When BaMn2P2 (P-3m1) is calculated with LDA+U, the magnetic moment is 0.63 μB/atom.
We ran r2SCAN+rVV10 on CdI2-type VI2 (uniaxial strain ε = +1.5% along [1-100]) and found that its magnetic moment is 1.00 μB/atom.
When silver iron iodide (AgFeI4) (#82) is calculated with AM05 (remark: not the ground state), the magnetic moment is 0.82 μB/atom.
We ran r2SCAN-L on CoRhF6 (R-3) and found that its magnetic moment is 0.50 μB/atom.
When iron platinum boride (FePt3B2) (#42) is calculated with HSE06, the magnetic moment is 0.59 μB/atom.
We ran HSE06 on SrMnCuP2 (I-4m2) (remark: not the ground state) and found that its magnetic moment is 0.80 μB/atom.
When the Fe-Be compound FeBe3 (#123) (uniaxial strain ε = -0.8% along [110]) is calculated with WC (remark: not the ground state), the magnetic moment is 0.00 μB/atom.
When nickel rhodium fluoride (NiRhF6) (#148) is calculated with r2SCAN+SOC, the magnetic moment is 0.37 μB/atom.
We ran r2SCAN on CsNdS2 (P63/mmc) and found that its magnetic moment is 0.75 μB/atom.
We ran LDA on the Ru-Ni-Au compound Ru4NiAu (#123) (remark: doubtful) and found that its magnetic moment is 0.00 μB/atom.
We ran optB86b-vdW on Zr2Co2FeNi (C2/m) and found that its magnetic moment is 0.44 μB/atom.
When strontium chromium niobium oxide (Sr2CrNbO6) (#12) ([010] axis strained by +3%, remaining dimensions unchanged) is calculated with r2SCAN (remark: not the ground state), the magnetic moment is 0.30 μB/atom.